First-principles data

r2SCAN run on Ca2RhGeSn [C2/m], (010) surface, 8.8 Å film finished: near-Fermi-level density of states (DOS, window half-width ≈ 0.2 eV) = 0.479 states/eV per atom
r2SCAN+SOC run on Zn2AuTi(110) slab [F-43m], 11.0 Å slab finished: near-Fermi-level density of states (DOS, window half-width ≈ 0.2 eV) = 0.422 states/eV per atom
HSE06 run on ZrCr2S4, thin film exposing the (001) face, slab thickness of about 11 Å, indexed in the ordered cell, S atoms nearest the surface replaced with Te finished: near-Fermi-level density of states (DOS, window half-width ≈ 0.2 eV) = 0.241 states/eV per atom, spin polarization around the Fermi energy = 43.32 %, maximum local spin moment = 2.998 μB
PBEsol run on V3Ti5C2N2(010) slab [Cm], 3.4 Å slab finished: near-Fermi-level density of states (DOS, window half-width ≈ 0.2 eV) = 1.017 states/eV per atom
r2SCAN run on AlNi2P(010) slab [P21/c], 13.6 Å slab finished: near-Fermi-level density of states (DOS, window half-width ≈ 0.2 eV) = 0.389 states/eV per atom
HSE12s run on Ag2Ta3, thin film exposing the (110) face, approx. thickness 7 Å, Cu instead of the outermost Ag finished: near-Fermi-level density of states (DOS, window half-width ≈ 0.2 eV) = 0.536 states/eV per atom
r2SCAN run on InTi2N MAX phase(10-10) slab, 13.2 Å slab finished: near-Fermi-level density of states (DOS, window half-width ≈ 0.2 eV) = 0.745 states/eV per atom
PBEsol run on Ta2W [P-3m1], (10-10) surface, 7.9 Å film finished: near-Fermi-level density of states (DOS, window half-width ≈ 0.2 eV) = 1.194 states/eV per atom
r2SCAN run on FeHfGe [P4/nmm] finished: near-Fermi-level density of states (DOS, window half-width ≈ 0.2 eV) = 0.474 states/eV per atom
PBEsol run on TiAg2 [P6/mmm], (10-11) surface, 4.5 Å film finished: near-Fermi-level density of states (DOS, window half-width ≈ 0.2 eV) = 1.098 states/eV per atom
PBEsol run on Zr3GeO(110) slab [Cmcm], 10.1 Å slab finished: near-Fermi-level density of states (DOS, window half-width ≈ 0.2 eV) = 0.729 states/eV per atom
HSE06 run on Ag2Pd5Sc, thin film exposing the (100) face, ~8 Å thick ({110} of the parent tetragonal lattice), outermost Ag replaced by Cu finished: near-Fermi-level density of states (DOS, window half-width ≈ 0.2 eV) = 0.271 states/eV per atom
v2-sregTM run on CaLa2Te3 [P-3m1], (10-10) surface, 11.7 Å film finished: near-Fermi-level density of states (DOS, window half-width ≈ 0.2 eV) = 0.859 states/eV per atom
HSE06 run on Ti5In4Ga [P4/mmm], (110) surface, 4.1 Å film finished: near-Fermi-level density of states (DOS, window half-width ≈ 0.2 eV) = 1.089 states/eV per atom
PBEsol run on ZnAg4 [C2/m] finished: near-Fermi-level density of states (DOS, window half-width ≈ 0.2 eV) = 0.266 states/eV per atom, modulus of rigidity (Hill average) = 26.76 GPa, polycrystalline Young's modulus (Hill) = 74.63 GPa, Poisson's ratio from the Hill-averaged bulk and shear moduli = 0.394, longitudinal sound velocity vl (polycrystalline) = 3.872 km/s, transverse sound velocity vt of the polycrystalline aggregate = 1.617 km/s
HSE06 run on AuMgBa2 [P4/mmm] finished: near-Fermi-level density of states (DOS, window half-width ≈ 0.2 eV) = 0.955 states/eV per atom
PBEsol run on Mo5V(100) slab [Cmmm], 4.4 Å slab (remark: doubtful) finished: near-Fermi-level density of states (DOS, window half-width ≈ 0.2 eV) = 1.165 states/eV per atom
r2SCAN+SOC run on PtBa2(11-20) slab [R-3m], 13.5 Å slab finished: near-Fermi-level density of states (DOS, window half-width ≈ 0.2 eV) = 0.626 states/eV per atom
PBEsol run on Bi2Pd5Sr(001) slab [Immm], 5.7 Å slab finished: near-Fermi-level density of states (DOS, window half-width ≈ 0.2 eV) = 0.876 states/eV per atom
HSE06 run on RuSrPF [P4/nmm] finished: near-Fermi-level density of states (DOS, window half-width ≈ 0.2 eV) = 0.180 states/eV per atom
r2SCAN run on Ru2Ir3Co2 [C2/m], (100) surface, 4.3 Å film finished: near-Fermi-level density of states (DOS, window half-width ≈ 0.2 eV) = 1.144 states/eV per atom, spin polarization around the Fermi energy = -5.74 %, maximum local spin moment = 2.138 μB
WC run on Cu2Y3Mg4, thin film exposing the (001) face, slab thickness of about 8 Å, indexed in the ordered cell, Y atoms nearest the surface replaced with La (remark: doubtful) finished: near-Fermi-level density of states (DOS, window half-width ≈ 0.2 eV) = 0.688 states/eV per atom
PBEsol run on calcium iridate (CaIrO3) [Pnma], (001) face, 10.5 Å slab finished: near-Fermi-level density of states (DOS, window half-width ≈ 0.2 eV) = 0.700 states/eV per atom
r2SCAN run on Mg2Ga [P-62m], (10-10) surface, 18.7 Å film finished: near-Fermi-level density of states (DOS, window half-width ≈ 0.2 eV) = 0.367 states/eV per atom